Computed values

[GGA-PBEsol] SnGeSiN₄ [#6]: shortest center-to-vertex distance in the Si coordination polyhedron = 1.723 Å, longest Si–X distance (X = first-shell neighbor) = 1.811 Å
[GGA-PBE] Ag₆SiCrO₈ [#146]: formation energy per atom = -1.01 eV atom⁻¹